Simulation summary

ruthenium solute at the Σ11[11̄0](113) symmetrical tilt grain boundary in face-centered cubic copper, substituting on the most open Cu site, one solute atom per 0.85 nm² by DFT (r2SCAN) (remark: this method missed its lab check) -> dopant or impurity segregation energy, bulk Cu substitutional site as zero (negative if trapped) 0.00 eV